DFT results

A two-dimensional crystal of TiS2 (titanium disulfide) (No. 164) (4-layer stack) was studied in r2SCAN, where its work function equals 5.95 eV.
A neutral Sn vacancy in SnGe5Si2 (P3m1) (32-atom cell) was studied in PBEsol, where its mean outward displacement of first-shell atoms from the defect site equals -0.571 angstrom and its largest host-atom relaxation distance equals 0.637 angstrom.